Simulation summary

The (100) face of tetragonal V$_4$Fe$_4$Ir$_5$ (I4/m, tetragonal) (9.4-Å-thick slab) was studied in r2SCAN (remark: doubtful), where its work function φ equals 4.2 eV.
Within r2SCAN, the (001) surface of Ti2Ta2Nb2C3 (C2/m) (7.2 Å film) is found to have a work function φ of 4.6 eV.
Within HSE06, the (010) face of monoclinic Y$_6$Bi$_5$Te (C2/m, monoclinic) (13.2-Å-thick slab) is found to have a work function φ of 3.7 eV.
The (11$\bar{2}$0) face of NiAs-type palladium monotelluride (12.5-Å-thick slab) was studied in PBEsol, where its work function φ equals 4.7 eV.
The (110) face of tetragonal MgGa$_2$ (I4/mmm, tetragonal) (4.3-Å-thick slab) was studied in GAM, where its work function φ equals 4.0 eV.
Within PBEsol, the (110) face of tetragonal Hf$_2$RhAu$_3$ (P4mm, tetragonal) (7.4-Å-thick slab) is found to have a work function φ of 4.6 eV.
The (100) face of monoclinic Ba$_3$Pd$_7$In$_2$ (C2/m, monoclinic) (9.4-Å-thick slab) was studied in r2SCAN, where its work function φ equals 3.2 eV.
The (100) face of tetragonal Y$_4$SiSe$_3$ (I4/mmm, tetragonal) (14.3-Å-thick slab) was studied in r²SCAN+SOC, where its work function φ equals 2.8 eV.
The (11$\bar{2}$0) face of rhombohedral CoNiSn$_4$ (R$\bar{3}$m, rhombohedral) (6.5-Å-thick slab) was studied in r²SCAN+rVV10, where its work function φ equals 4.5 eV.
Within HSE06, the (10$\bar{1}$0) face of hexagonal Ca$_6$Pd$_2$Ge (P$\bar{6}$2m, hexagonal) (20.1-Å-thick slab) is found to have a work function φ of 2.8 eV.
The (110) face of tetragonal Sc$_5$Rh$_4$Sn (P4/mmm, tetragonal) (6.7-Å-thick slab) was studied in HSE06, where its work function φ equals 4.0 eV.
Within PBEsol, the (110) face of tetragonal ZrNb$_2$Mo (P4/mmm, tetragonal) (4.6-Å-thick slab) is found to have a work function φ of 4.3 eV.
The (101) face of tetragonal PdAg$_4$Zn$_5$ (P4/mmm, tetragonal) (9.1-Å-thick slab) was studied in mTASK, where its work function φ equals 3.6 eV.
Within LDA, the (110) face of tetragonal HfZr$_2$Ag (P4/mmm, tetragonal) (6.7-Å-thick slab) is found to have a work function φ of 3.4 eV.
The (110) face of tetragonal Ti$_4$Nb$_4$Ir (I4/mmm, tetragonal) (13.6-Å-thick slab) was studied in r2SCAN, where its work function φ equals 4.8 eV.
Within r2SCAN, the (11$\bar{2}$0) face of rhombohedral Rh$_3$Sn$_4$ (R$\bar{3}$m, rhombohedral) (10.2-Å-thick slab) is found to have a work function φ of 4.5 eV.
Within HSE06, the (11$\bar{2}$0) face of hexagonal Mg$_4$Ir$_2$GeSi (P$\bar{6}$m2, hexagonal) (10.5-Å-thick slab) is found to have a work function φ of 4.3 eV.
Within r²SCAN+rVV10, a sheet of orthorhombic Si$_2$Te (Cmcm, orthorhombic) (2 monolayers) is found to have a work function φ of 4.1 eV.
A (010) film of W2MoVO8 (about 10 Å thick (on the ordered crystal's own axes)) was studied in HSE06 (remark: doubtful: this k-mesh is coarse for a metal), where its work function φ equals 5.3 eV.
Within r²SCAN+SOC, the (10$\bar{1}$0) face of trigonal Hf$_3$C$_2$N (P$\bar{3}$m1, trigonal) (11.2-Å-thick slab) is found to have a work function φ of 4.4 eV.
Within PBEsol, the (101) surface of AgCuGa4 (P4/mmm) (13.7 Å film) (remark: doubtful: the cells may differ in a second way, such as a distortion that only some of them made, so their differences needn't come from the stated change) is found to have a work function φ of 4.3 eV.
Within LDA, the (100) face of tetragonal Ni$_3$Sn (I4/mmm, tetragonal) (5.6-Å-thick slab) is found to have a work function φ of 4.8 eV.
Within PBEsol, the (101) face of tetragonal FeSn$_4$ (P4/mcc, tetragonal) (6.4-Å-thick slab) is found to have a work function φ of 4.2 eV.
Within HSE06, the (110) surface of RuCuAl2 (Fm-3m) (10.5 Å film) is found to have a work function φ of 4.8 eV.